Computed values

orthorhombic Cu2HgGeSe2Te2 (Fmm2, orthorhombic), -1.6% (010) biaxial strain / PET-OMAD-S (machine-learned potential) / atomic volume 24.9 Å^3/atom
MgCd2ZnO4 (Cm) / MACE-MPA-0 (machine-learned potential) / G_VRH 29.18 GPa / E_Hill 79.96 GPa / polycrystalline Poisson's ratio ν (Hill average) 0.370 / longitudinal acoustic velocity (polycrystalline average) 5.105 km s⁻¹ / S-wave velocity of the polycrystalline material 2.317 km s⁻¹ / θD from elastic constants 319.2 K
tetragonal Nb2PtPd (P4/mmm, tetragonal) / GGA-PBEsol / formation enthalpy -0.51 eV per atom
rhombohedral LaCuO3, -0.5% (10-10) biaxial strain / HSE / energy difference ΔE with respect to the unstrained lattice -35.41 meV per atom / mean in-plane normal stress in the tension-positive convention -4.030 GPa
Ba2NF (R-3m), +2.4% biaxial strain in the (0001) plane / r²SCAN / energy difference ΔE with respect to the unstrained lattice 7.596 meV per atom / mean in-plane normal stress in the tension-positive convention 2.174 GPa
antiperovskite Sc3InN, -2.4% uniaxial deformation along [110] / GGA-PBEsol (remark: without LO-TO splitting) / ω_max(Γ) 516 1/cm
rhombohedral Cd2AlBiO6 (R3, rhombohedral) / RS-DDH+SOC / calculated band-gap energy 2.53 eV
tetragonal Mg3Pt2Au (P4/mmm, tetragonal), +1.5% (110) biaxial strain / PET-OMAD-S (machine-learned potential) / atomic volume 16.2 Å^3/atom